Calculated properties

Al₄Co₂TaTi (#99), zinc incorporated on the aluminum sublattice (next to 4 Co and 4 Ti), x_Zn = 25%
functional: HISS
density of electronic states g(E) within roughly 0.4 eV on either side of the Fermi level: 0.426 states/eV per atom

IrTi₃O(110) surface (#63), 8.6 Å thick
functional: PBEsol
density of electronic states g(E) within roughly 0.4 eV on either side of the Fermi level: 0.820 states/eV per atom

Mo (Im-3m), Ce substituting for Mo, 1 in 32
functional: HSE06
remark: doubtful
density of electronic states g(E) within roughly 0.4 eV on either side of the Fermi level: 0.466 states/eV per atom

Al₁₆Ru₇Ti₆ (#225), neutral vacant ruthenium site (site 2 of 2), 29 atoms per supercell
functional: rev-vdW-DF2
density of electronic states g(E) within roughly 0.4 eV on either side of the Fermi level: 0.706 states/eV per atom

Sc₂GeSe (#166)
functional: HSE06
density of electronic states g(E) within roughly 0.4 eV on either side of the Fermi level: 0.143 states/eV per atom

Nb₂TaCN₂ (#187), oxygen incorporated on the nitrogen sublattice (next to 3 Nb and 3 Ta), 1 out of 16
functional: SG4
density of electronic states g(E) within roughly 0.4 eV on either side of the Fermi level: 0.314 states/eV per atom

CuNi₆Ru (#123), neutral antisite copper on the ruthenium sublattice, 32 atoms per supercell
functional: PBEsol
density of electronic states g(E) within roughly 0.4 eV on either side of the Fermi level: 1.518 states/eV per atom
spin polarization near the Fermi level: -17.00 %
maximum local spin moment: 0.413 μ_B

TiZrSe₄ (#10), tantalum incorporated on the zirconium sublattice, 1 out of 4
functional: HSE06+D3(BJ)
density of electronic states g(E) within roughly 0.4 eV on either side of the Fermi level: 0.241 states/eV per atom

Ni12Sn3Bi (P4/mmm), Zn substituting for Ni (site 3 of 5), 8.33% Zn
functional: LDA
density of electronic states g(E) within roughly 0.4 eV on either side of the Fermi level: 0.675 states/eV per atom

Sn₂GaPtBa (#107), antimony incorporated on the tin sublattice, x_Sb = 25%
functional: rSCAN
density of electronic states g(E) within roughly 0.4 eV on either side of the Fermi level: 0.331 states/eV per atom

YC₂ (yttrium dicarbide) (#12), boron incorporated on the carbon sublattice (next to 1 C), 1 out of 16
functional: rVV10
density of electronic states g(E) within roughly 0.4 eV on either side of the Fermi level: 0.215 states/eV per atom

AgCuPS4 (I-4), neutral S-on-Ag antisite, 35-atom cell
functional: HSE06
density of electronic states g(E) within roughly 0.4 eV on either side of the Fermi level: 0.419 states/eV per atom